DFT results

A neutral Mg_Hf center (site 1 of 2) in Hf4MgS8 (C2/m) (26-atom cell, from the pure elements) was studied in SevenNet-0 (machine-learned potential), where its E_f equals 0.71 eV.